| Compound | Symmetry | Method | Remark | ΔH_mix relative to PbGe3 (I-42d) and SiGe3 (I-42d) [meV per atom] |
|---|---|---|---|---|
| PbSiGe6 | I-4 | LDA | doubtful: it includes the strain energy of another functional's geometry | 20.55 |